First-principles data

Compound; Case; Theory; Remark; Result
H₂O* → OH* + H* on Al/Ir-terminated IrAl(110); -; rev-vdW-DF2; this method missed its lab check; "activation barrier from the adsorbed reactant 0.49 eV; energy of the transition state relative to the gas-phase reactant -0.12 eV"
the reaction Ru(dmbd)(CO)2* → Ru(dmbd)(CO)* + CO* on Ru(10-15); dmbd: 2,3-dimethylbutadiene; RPBE//rev-vdW-DF2; "a bond is so stretched that an adsorbate may be little more than its pieces; the barrier may be far too high, as the path may not begin at the reactant's lowest pose; the path may not begin at the reactant's pose"; activation barrier from the adsorbed reactant 0.45 eV
the reaction NH3* → NH2* + H* on Mo(110) precovered with 1.7 C6H6 per nm²; 1.75 nm² cell; r²SCAN+rVV10//rev-vdW-DF2; the same calculation in rev-vdW-DF2 missed its lab check on clean surfaces' barriers; "activation barrier from the adsorbed reactant 0.66 eV; reverse activation barrier from the separately adsorbed products 1.79 eV"
CH₂NH_ads → CH₂_ads + NH_ads on Mo₂N(001) (β phase, Mo/N surface termination); -; RPBE//rev-vdW-DF2; -; "activation barrier from the adsorbed reactant 1.53 eV; energy of the transition state relative to the gas-phase reactant 0.04 eV"
the reaction Rh(CH3C(O)CHC(CH2)O)(acac)2* → Rh(acac)2* + CH3C(O)CHC(CH2)O* on Si-terminated MnP-type RhSi(011) (axes b < a < c); acac: acetylacetonate; r²SCAN+rVV10//rev-vdW-DF2; "the same calculation in rev-vdW-DF2 missed its lab check; the barrier may be too low, as DFT didn't follow the whole path; the saddle is mainly another motion than the bond's breaking"; activation barrier from the adsorbed reactant 1.30 eV
dissociation of adsorbed SiF₂CH₃ into adsorbed SiFCH₃ and F on Ir(111); -; r²SCAN+rVV10//rev-vdW-DF2; the same calculation in rev-vdW-DF2 missed its lab check; activation barrier from the adsorbed reactant 1.45 eV
reaction Si(CH3)3(N(C(CH3)(NCH3))(CH3))* → Me-amd* + Si(CH3)3* on Cu(111); Me-amd: N,N'-dimethylacetamidinate; RPBE//rev-vdW-DF2; the reactant is unbound in this method, so this means little; activation barrier from the adsorbed reactant 1.89 eV
fragmentation of adsorbed CHNH₂ into NH₂ and CH adspecies on Al-terminated RuAl(100); -; r²SCAN+rVV10//rev-vdW-DF2; the same calculation in rev-vdW-DF2 missed its lab check; activation barrier from the adsorbed reactant 0.71 eV
the reaction CCCC* → CCC* + C* on Si-terminated Mo3Si(110); -; r²SCAN+rVV10//rev-vdW-DF2; the same calculation in rev-vdW-DF2 missed its lab check; activation barrier from the adsorbed reactant 2.05 eV
surface reaction SiHF₃_ads → SiHF₂_ads + F_ads on C54-type TiSi₂(131) terminated by both Si and Ti atoms (axis convention a < b < c); -; optB88-vdW//rev-vdW-DF2; "the same calculation in rev-vdW-DF2 missed its lab check; the barrier may be too low, as DFT didn't follow the whole path"; "activation barrier from the adsorbed reactant 0.06 eV; energy of the transition state relative to the gas-phase reactant -1.26 eV"
the reaction SiCl2OCH(CH2N(CH3)2)(CH3)* → dmap* + SiCl2* on Ni/Si-terminated NiSi(111); dmap: 1-dimethylamino-2-propoxide; rev-vdW-DF2; this method missed its lab check; activation barrier from the adsorbed reactant 0.43 eV
SiH₂* → SiH* + H* on the Si-terminated TaSi₂(101̄2) surface; -; r²SCAN+rVV10//rev-vdW-DF2; the same calculation in rev-vdW-DF2 missed its lab check; activation barrier from the adsorbed reactant 0.03 eV
reaction Al(acac)(CH3)* → Al(CH3)* + acac* on Rh(211); acac: acetylacetonate; RPBE//rev-vdW-DF2; DFT didn't follow the whole path; activation barrier from the adsorbed reactant 1.17 eV
SiClF* → SiCl* + F* on the Si-terminated CoSi₂(111) surface; -; r²SCAN+rVV10//rev-vdW-DF2; the same calculation in rev-vdW-DF2 missed its lab check; activation barrier from the adsorbed reactant 1.01 eV
HCHO* → CH₂* + O* on Al/Co-terminated CoAl(110); -; rev-vdW-DF2; this method missed its lab check; "activation barrier from the adsorbed reactant 0.57 eV; energy of the transition state relative to the gas-phase reactant -1.17 eV"
Ta(NH₃)F* → TaF* + NH₃* on the N-terminated ε-TaN(101̄1) surface; -; rev-vdW-DF2; "this method missed its lab check; the barrier may be too low, as DFT didn't follow the whole path; the saddle is mainly another motion than the bond's breaking"; activation barrier from the adsorbed reactant 0.31 eV
surface reaction SiCH₂CHCH₂* → CH₂CHCH₂* + Si* on the Si-terminated NiSi₂(111) surface; -; RPBE//rev-vdW-DF2; -; activation barrier from the adsorbed reactant 0.70 eV
reaction Ti(N(CH3)2)2(NH3)* → Ti(N(CH3)2)2(NH2)* + H* on N/Ti-terminated TiN(100); -; optB88-vdW//rev-vdW-DF2; "the same calculation in rev-vdW-DF2 missed its lab check; the barrier may be too low, as DFT didn't follow the whole path"; activation barrier from the adsorbed reactant 0.44 eV
the reaction CH3N(CH3)CHCN(CH3)CH3* → CH3N(CH2)CHCN(CH3)CH3* + H* on Co(0001); -; rev-vdW-DF2; this method missed its lab check; activation barrier from the adsorbed reactant 0.88 eV
the reaction CH2NCH2CH2N* → CHNCH2CH2N* + H* on Al/Ni-terminated NiAl(110); -; RPBE//rev-vdW-DF2; -; activation barrier from the adsorbed reactant 0.82 eV
CH₃CCHC(CH₂)O(ads) → CH₃CCHCCH₂(ads) + O(ads) on Al-terminated θ-phase CuAl₂(001); -; r²SCAN+rVV10//rev-vdW-DF2; the same calculation in rev-vdW-DF2 missed its lab check; activation barrier from the adsorbed reactant 1.04 eV